DFT results

When tetragonal MoCu3 intermetallic in P4/mmm is calculated with r2SCAN meta-GGA, the density of electronic states g(E) within roughly 0.2 eV on either side of the Fermi level is 0.467 states/eV per atom, the Fermi-surface average of vF is 5.627 10⁵ m/s, the intraband plasma frequency ωp (isotropic average) is 6.597 eV, the in-plane Drude plasma frequency is 7.441 eV, the ħω_p,c is 4.451 eV and the orientation-averaged ρλ product is 8.390 10⁻¹⁶ Ω m².
When tetragonal PdNiSn4 intermetallic in P4/mmm is calculated with HSEsol, the lowest zone-centre optic mode frequency (negative when imaginary) is 76.82 cm⁻¹.
We ran r2SCAN meta-GGA on monoclinic Al2Ag2SSe3 in C2 (+1.2% strain applied along the [100] axis) and found that its lowest zone-centre optic mode frequency (negative when imaginary) is 27.62 cm⁻¹, its mean electronic dielectric constant ε∞ is 5.898 and its polarization-averaged long-wavelength refractive index is 2.429.
When trigonal KCsAsF6 in P3m1 is calculated with MS-PBEl, the V/N is 20.6 Å³/atom.